Simulation summary

| compound | case | functional | remark | Ti 2p3/2 core-level binding energy (CLBE, Fermi-level reference, aligned to one measured peak) [eV] |
|---|---|---|---|---|
| TiN(111), with a full layer of O in the places of the next N, and H on one O in three | surface Ti atom (bonded to 2 O and 3 N, and to N of the adsorbate; 1.0 Å below the adsorbate-free surface's top heavy atom; one of 2 alike) beside adsorbed atomic N, coverage 1.08 per nm² | r2SCAN ΔSCF on r2SCAN+rVV10 geometries | its lab check passed, but had no case like this; an idealized termination; its calibration, in a metal, may not carry over; a bond of the surface opens | 455.37 |